Calculated properties

* ordered Na<sub>0.5</sub>Li<sub>0.5</sub>Se in P-6m2: r2SCAN (remark: doubtful) ΔE<sub>f</sub> -0.98 eV atom⁻¹
* PtPdNa<sub>2</sub>P<sub>2</sub>S<sub>8</sub> in Fmmm: HSE06 ΔE<sub>f</sub> -0.70 eV atom⁻¹
* CuCo<sub>2</sub>Ni<sub>3</sub> in P-3m1: MS1 (remark: doubtful: it includes the strain energy of another functional's geometry) ΔE<sub>f</sub> 0.01 eV atom⁻¹
* Cd<sub>4</sub>S<sub>2</sub>SeTe in I-42m: r2SCAN+rVV10 ΔE<sub>f</sub> -0.71 eV atom⁻¹
* PtIrW<sub>2</sub> in Cmmm: PBEsol ΔE<sub>f</sub> -0.25 eV atom⁻¹
* Sn<sub>3</sub>Hf<sub>2</sub>S<sub>4</sub>Se<sub>6</sub> in P3m1: BEEF-vdW ΔE<sub>f</sub> -0.80 eV atom⁻¹
* Nb<sub>2</sub>ZrN in P4/nmm: PET-OMAD-S (machine-learned potential) ΔE<sub>f</sub> -0.94 eV atom⁻¹
* Al<sub>2</sub>Mg<sub>3</sub>Se<sub>6</sub> in R3: PET-OMat-S (machine-learned potential) ΔE<sub>f</sub> -1.05 eV atom⁻¹
* AlNi<sub>7</sub> in I4/mmm: PBEsol ΔE<sub>f</sub> -0.21 eV atom⁻¹
* SnCaCu<sub>2</sub>Se<sub>3</sub>S in Cm: PET-OMat-S (machine-learned potential) ΔE<sub>f</sub> -0.66 eV atom⁻¹
* TiIr2Al in Fm-3m: PBEsol ΔE<sub>f</sub> -0.88 eV atom⁻¹
* B2 CoSi: MACE-MPA-0 (machine-learned potential) ΔE<sub>f</sub> -0.44 eV atom⁻¹ [measured: CoSi (P213): formation enthalpy -100.3 kJ/mol]
* Al<sub>4</sub>Zn<sub>3</sub>Sr<sub>2</sub>Si in P-4m2: HSE06 (remark: doubtful: it includes the strain energy of another functional's geometry) ΔE<sub>f</sub> -0.25 eV atom⁻¹
* HgCu<sub>2</sub>SiSTe<sub>2</sub>Se in Cm: PET-OMat-S (machine-learned potential) ΔE<sub>f</sub> -0.20 eV atom⁻¹
* NbVN2 in Pmc21: r2SCAN ΔE<sub>f</sub> -1.28 eV atom⁻¹
* Pb<sub>2</sub>MgSSe<sub>2</sub> in P3m1: HSE06 (remark: doubtful: it includes the strain energy of another functional's geometry) ΔE<sub>f</sub> -0.83 eV atom⁻¹
* tetragonal MoZnSr<sub>2</sub>O<sub>6</sub>: WC (remark: doubtful: it includes the strain energy of another functional's geometry) ΔE<sub>f</sub> -2.43 eV atom⁻¹
* ordered In<sub>0.2</sub>Ga<sub>0.8</sub>Sb in I-4m2: r2SCAN ΔE<sub>f</sub> -0.22 eV atom⁻¹
* AlCu<sub>2</sub>Pt<sub>2</sub> in I4/mmm: PET-OMat-S (machine-learned potential) ΔE<sub>f</sub> -0.53 eV atom⁻¹
* CdPb<sub>2</sub>SSe<sub>2</sub> in Imm2: r2SCAN ΔE<sub>f</sub> -0.66 eV atom⁻¹
* Al<sub>2</sub>RhNb in P4/mmm: rev-vdW-DF2 ΔE<sub>f</sub> -0.62 eV atom⁻¹
* TiCo<sub>2</sub>Si<sub>2</sub> in I4/mmm: RPA@r2SCAN ΔE<sub>f</sub> -0.48 eV atom⁻¹
* LaAuGe2 in R-3m: r2SCAN ΔE<sub>f</sub> -0.59 eV atom⁻¹
* AsOCl in P4/nmm: r2SCAN+D3(BJ) ΔE<sub>f</sub> -0.86 eV atom⁻¹